We ran DFT-r2SCAN on the (102) surface of In3AlP4 in I-42m and found that its surface energy σ is 0.80 J/m2.
We ran r2SCAN+rVV10 on rubidium hexabromouranate(V) (RbUBr6) in R-3, rhombohedral and found that its net spin moment is 0.00 μB/atom.